First-principles data

N diffusion along the coincidence interface of Ru(0001) with N-terminated TiN(111) (matched at 16:13 surface cells, rotated by 13.9°, TiN strained by 0.3% and 0.3%) was studied in DFT (r2SCAN) (remark: this method missed its lab check; an idealized interface; some host atoms leave their sites in the lowest form), where its energy of the interstitial N above the most stable state of N there equals 0.00 eV.